Calculated properties

Task: estimate the DFT-PBEsol result for CuTa (space group P2$_1$/m) (remark: doubtful: it relaxed to a cell whose proportions differ from the given one's by over 8%; without LO-TO splitting).
Answer: highest optical phonon frequency at Γ 254 1/cm